Calculated properties

1. LaPd$_6$Sb (space group #123): SCAN theoretical bandgap 0.0 eV